Calculated properties

alpha-germanium nitride was studied in hybrid DFT (HSE06), where its formation energy equals -0.09 eV per atom. As measured, Ge3N4 (phase not stated) has a formation enthalpy of -63 kJ/mol, or -0.0933 eV/atom. Neutral v_Mg (site 2 of 3) in ordered Mg₀.₃₇₅Cd₀.₆₂₅S in R3m, No. 160 (relative to the pure elements, supercell of 48 atoms) was studied in PET-OMat-S+D3(BJ) (machine-learned potential), where its formation energy equals 5.65 eV. FeCoNiGa in I-4m2 was studied in DFT (PBEsol), where its density of states within about 0.4 eV of the Fermi level equals 0.724 states/eV per atom, its spin polarisation near the Fermi level equals -43.98 % and its largest spin moment on one atom equals 2.684 μB. Nb2CSTe in P3m1 was studied in DFT-LDA, where its calculated gap between filled and empty levels equals 0.000 eV.